Co1 Fe1 Ga2 Ir2 Ti2 (P-4m2, tetragonal) was studied in r2SCAN, where its 3d orbital population per Ti atom (occupied states) equals 2.9, its centre of gravity of the occupied Ti 3d states with respect to the Fermi energy equals -2.89 eV, its 3d orbital population per Fe atom (occupied states) equals 7.0, its centre of gravity of the occupied Fe 3d states with respect to the Fermi energy equals -1.74 eV, its 3d orbital population per Co atom (occupied states) equals 7.8 and its centre of gravity of the occupied Co 3d states with respect to the Fermi energy equals -2.31 eV.
NbAuAl (P63/mmc) was studied in r2SCAN, where its B0 equals 165 GPa.
Within r2SCAN, BaLaAu3 (Cmcm) is found to have a ⟨q_Bader⟩(Ba) of 1.35 e, a ⟨q_Bader⟩(La) of 1.57 e and a ⟨q_Bader⟩(Au) of -0.97 e.
Within r2SCAN, Ca1 F6 Sn1 (P312, trigonal) is found to have an average Bader volume of Ca of 12.1 Å³, an average Bader volume of Sn of 9.2 Å³ and an average Bader volume of F of 16.5 Å³.